{"formula": "PbCs₂GeI₆", "sg": "P4/m", "xc": "PBEsol", "remark": "doubtful: it includes the strain energy of another functional's geometry", "E_mix (ref. CsPbI₃ and CsGeI₃, both P4/mbm) [meV/atom]": 9.348}